First-principles data

We ran MS1 on CoNi2Ga6 (P-3m1) and found that its density of states N(E) averaged over approximately EF ± 0.4 eV is 0.486 states/eV per atom.
We ran TM on a neutral Si-on-Pd antisite (5-fold site) in Sr2Pd3AlSi4 (P-4m2, No. 115) (30-atom cell) and found that its density of states N(E) averaged over approximately EF ± 0.4 eV is 0.346 states/eV per atom.
We ran r2SCAN meta-GGA on a Ge-for-Al substitution in VAl12 (Im-3, No. 204) (1 in 24) and found that its density of states N(E) averaged over approximately EF ± 0.4 eV is 0.455 states/eV per atom.
When Fe3Si (Fm-3m, No. 225) is calculated with vdW-DF2, the density of states N(E) averaged over approximately EF ± 0.4 eV is 0.968 states/eV per atom, the electron spin polarization in an energy window around EF is 34.66 % and the maximum local spin moment is 2.341 Bohr magnetons. Measurements on Fe3Si (Fm-3m) find an ordered moment of 2.2 μB (DO3, for Fe, B site).
We ran HSE06 hybrid DFT on a Pb-for-Ti substitution in K2TiFeO6 (P4mm, No. 99) (1 in 4) and found that its density of states N(E) averaged over approximately EF ± 0.4 eV is 0.072 states/eV per atom, its electron spin polarization in an energy window around EF is 14.76 %, its total magnetization of the cell is 9.13 Bohr magnetons and its maximum local spin moment is 2.432 Bohr magnetons.
We ran r2SCAN-L on a neutral N monovacancy (next to 6 Ti) in Ti5Hf2C2N5 (P-1, No. 2) (28-atom cell) and found that its density of states N(E) averaged over approximately EF ± 0.4 eV is 0.364 states/eV per atom.
When CaHf3Pd12 (P4/mmm, No. 123) is calculated with optPBE-vdW, the density of states N(E) averaged over approximately EF ± 0.4 eV is 0.278 states/eV per atom.
We ran DFT (PBEsol) on a neutral Sc monovacancy in Mg2ScSn (P4/mmm, No. 123) (32-atom cell) and found that its density of states N(E) averaged over approximately EF ± 0.4 eV is 0.393 states/eV per atom.